Calculated properties

B2O3 (R3) was studied in r2SCAN, where its largest coupling of a longitudinal thickness vibration equals 0.1 %, its largest longitudinal piezoelectric stress coefficient equals 0.03 C/m², its largest transverse coefficient e31,f of a clamped film equals 0.04 C/m², its largest harvesting figure e31,f²/ε equals 0.0 GPa, its hydrostatic piezoelectric coefficient equals 1.6 pC/N and its least principal strain coefficient in a field along the polar axis equals -0.2 pC/N.
BeSnF4 (P21) was studied in r2SCAN, where its largest coupling of a longitudinal thickness vibration equals 18.2 %, its largest longitudinal piezoelectric strain coefficient equals 21.8 pC/N, its largest longitudinal piezoelectric stress coefficient equals 0.68 C/m², its largest transverse coefficient e31,f of a clamped film equals 0.47 C/m², its largest longitudinal piezoelectric voltage coefficient equals 300.0 mV m/N and its largest harvesting figure e31,f²/ε equals 4.1 GPa.
Within r2SCAN+rVV10, NaAlSe2 (Fdd2) is found to have a largest coupling of a longitudinal thickness vibration of 15.1 %, a largest longitudinal piezoelectric stress coefficient of 0.76 C/m², a largest transverse coefficient e31,f of a clamped film of 1.40 C/m², a largest harvesting figure e31,f²/ε of 20.0 GPa and a largest coupling of a shear thickness vibration of 32.3 %.
Within r2SCAN, Ga2O3 (Cc) is found to have a largest coupling of a longitudinal thickness vibration of 6.1 %, a largest longitudinal piezoelectric strain coefficient of 11.0 pC/N, a largest longitudinal piezoelectric stress coefficient of 0.92 C/m², a largest transverse coefficient e31,f of a clamped film of 0.60 C/m², a largest longitudinal piezoelectric voltage coefficient of 109.6 mV m/N and a largest harvesting figure e31,f²/ε of 5.8 GPa.
Na2SiO3 (Cmc21) was studied in r2SCAN, where its largest coupling of a longitudinal thickness vibration equals 4.3 %, its largest longitudinal piezoelectric strain coefficient equals 5.7 pC/N, its largest longitudinal piezoelectric stress coefficient equals 0.56 C/m², its largest transverse coefficient e31,f of a clamped film equals 0.36 C/m², its largest longitudinal piezoelectric voltage coefficient equals 96.1 mV m/N and its largest harvesting figure e31,f²/ε equals 2.2 GPa.
Within r2SCAN, ZnZrO3 (R3c) is found to have a largest coupling of a longitudinal thickness vibration of 4.4 %, a largest longitudinal piezoelectric strain coefficient of 5.4 pC/N, a largest longitudinal piezoelectric stress coefficient of 1.93 C/m², a largest transverse coefficient e31,f of a clamped film of 1.47 C/m², a largest longitudinal piezoelectric voltage coefficient of 19.8 mV m/N and a largest harvesting figure e31,f²/ε of 6.2 GPa.
Within r2SCAN+rVV10, K6HgSe4 (P63mc) is found to have a largest coupling of a longitudinal thickness vibration of 11.0 %, a largest longitudinal piezoelectric strain coefficient of 37.6 pC/N, a largest longitudinal piezoelectric stress coefficient of 0.44 C/m², a largest transverse coefficient e31,f of a clamped film of 0.47 C/m², a largest longitudinal piezoelectric voltage coefficient of 413.7 mV m/N and a largest harvesting figure e31,f²/ε of 2.8 GPa.
Li2AlCl5 (P21) was studied in r2SCAN+rVV10, where its largest coupling of a longitudinal thickness vibration equals 3.9 %, its largest longitudinal piezoelectric strain coefficient equals 13.5 pC/N, its largest longitudinal piezoelectric stress coefficient equals 0.21 C/m², its largest transverse coefficient e31,f of a clamped film equals 0.25 C/m², its largest longitudinal piezoelectric voltage coefficient equals 254.0 mV m/N and its largest harvesting figure e31,f²/ε equals 1.3 GPa.